Computed values

| Formula | Symmetry | Method | Result |
|---|---|---|---|
| RhIr2Zn8 | Immm | r2SCAN meta-GGA | states at Fermi level with spin-orbit coupling 0.28 per eV per atom; cohesive energy with spin-orbit coupling 2.98 eV/atom |
| Ga6Pt7Mg4 | Im-3m, No. 229 | r2SCAN meta-GGA | nearest neighbours (Pt–Ga) 2.53 Å; nearest neighbours (Mg–Pt) 2.89 Å |
| Pt2Rh3Ru4 | C2/m, No. 12 | r2SCAN meta-GGA | width of hyperbolic range 0.00 eV; mean interband ε2 from 800 to 2500 nm 113 |
| NbTiHf | C2/m, No. 12 | r2SCAN meta-GGA | interband ε2 (0.5 eV) 108; interband ε2 (0.75 eV) 73; interband ε2 (1 eV) 51; interband ε2 (1.25 eV) 35; interband ε2 (1.5 eV) 26; interband ε2 (2 eV) 18 |